{"compound": "N dangling bond (backed by three Ga) with added OH near the interface of Si3N4 on the polar faces of GaN", "system": "1.0 Å inside GaN from interface 2, Si3N4/GaN on the (000-1) N face", "method": "HISS", "remark": "one site in one model; the site was built around H, so may be tight; a lower structure may be missing; its depth differs with its charge; not checked against measurements", "OH dissociation energy to the free OH radical, Fermi level at the valence-band edge of GaN [eV]": 2.76}
{"compound": "V_N–OH complex near the Si3N4/Si(001) interface", "system": "distance from interface 1 into the Si: 0.1 Å", "method": "DFT (r2SCAN)", "remark": "one site in one model; the passivant doesn't stay bonded at the defect; not checked against measurements", "binding energy (positive if bound) relative to a free OH radical, charge +1 before and after [eV]": 5.84, "binding energy (positive if bound) relative to a free OH radical, charge 0 before and after [eV]": 6.85, "binding energy (positive if bound) relative to a free OH radical, charge -1 before and after [eV]": 5.19, "binding energy relative to the gas-phase OH radical (positive when bound), Fermi energy at the VBM of Si [eV]": 6.75, "binding energy (positive if bound) relative to a free OH radical, Fermi level at mid-gap of Si [eV]": 6.85, "binding energy of OH relative to the free radical (positive = bound), Fermi energy at the Si conduction band edge [eV]": 6.65}
{"compound": "SiO2 on pseudomorphic Si0.75Ge0.25(001) with the in-plane lattice constant of Si", "system": "Si dangling bond (backed by two Si and one Ge, a centre of the Pb family) with added OH near the interface, 0.9 Å from interface 1 on the Si0.75Ge0.25 side", "method": "HISS", "remark": "one site in one model; the site was built around H, so may be tight; a lower structure may be missing; includes a wider rearrangement of the stack; not checked against measurements", "binding energy (positive if bound) relative to a free OH radical, charge 0 before and after [eV]": 5.05, "OH dissociation energy to the free OH radical, Fermi level at the valence-band edge of Si0.75Ge0.25 [eV]": 5.05, "Eb relative to an isolated OH radical (positive if bound), EF at midgap of Si0.75Ge0.25 [eV]": 5.05, "E_bind (> 0 for bound) with respect to free OH•, EF at CBM(Si0.75Ge0.25) [eV]": 4.76}
{"compound": "a Si dangling bond (backed by three Si) with added OH near the interface of HfSiO4 on Si(001)", "system": "0.7 Å into the Si from interface 1, the upper (001) face of Si against HfSiO4", "method": "HISS", "remark": "one site in one model; the site was built around H, so may be tight; a lower structure may be missing; its depth differs with its charge; not checked against measurements", "binding energy (positive if bound) relative to a free OH radical, charge 0 before and after [eV]": 4.58, "binding energy relative to the gas-phase OH radical (positive when bound), Fermi energy at the VBM of Si [eV]": 4.34, "binding energy (positive if bound) relative to a free OH radical, Fermi level at mid-gap of Si [eV]": 4.58, "binding energy of OH relative to the free radical (positive = bound), Fermi energy at the Si conduction band edge [eV]": 4.47}